Calculated properties

formula & space group & method & result \\
\hline
MgV2O5 & Cmcm & r2SCAN+U & largest spin moment within a sphere 0.70 μB \\
monoclinic CrBaSe2F & P2_1/m & DFT (r2SCAN) & mean Bader basin volume (Ba) 26.1 Å³; mean Bader basin volume (Cr) 10.6 Å³; mean Bader basin volume (Se) 32.3 Å³; mean Bader basin volume (F) 13.8 Å³ \\
tetragonal CuPt15Fe4 & P4/mmm & DFT (r2SCAN) & field gradient Vzz (Cu) 1.05 ×10²¹ V/m²; field gradient's asymmetry (Cu) 0.00; quadrupole coupling size (Cu) 5.60 MHz; highest NQR line (Cu) 2.80 MHz \\
monoclinic Ga2PtBa8 & C2/m & r2SCAN+rVV10 & states at the Fermi level per eV per atom of its element (Ba 5d) 0.54; states at the Fermi level per eV per atom of its element (Pt 5d) 0.030; states at the Fermi level per eV per atom of its element (Ga 4s) 0.025; states at the Fermi level per eV per atom of its element (Ga 4p) 0.65 \\